| Formula | Case | Theory | log₁₀ O-ion conductivity (or upper bound) at 1200 K with 2% O vacancies from MD with a universal interatomic potential [S/cm] |
|---|---|---|---|
| anatase-type SnO$_2$ | element: O, temperature: 1200, vacancies: 2 | PET-MAD, by classical dynamics | -1.23 |